At the rMS-RPBEl level, orthorhombic Bi$_4$SO$_3$Te$_2$ (C222) (remark: doubtful: it includes the strain energy of another functional's geometry) shows a formation energy referenced to the I4/mmm phases of Bi$_2$O$_2$Te and Bi$_2$S$_2$Te of 86.06 meV atom⁻¹.

According to rMS-RPBEl, tetragonal Bi$_2$SOTe (I$\bar{4}$m2) (remark: doubtful: it includes the strain energy of another functional's geometry) has a formation energy referenced to the I4/mmm phases of Bi$_2$O$_2$Te and Bi$_2$S$_2$Te of 176.5 meV atom⁻¹.